Simulation summary

CrWN2 in P-6m2 by DFT-PBE => magnetic moment 0.36 μB per atom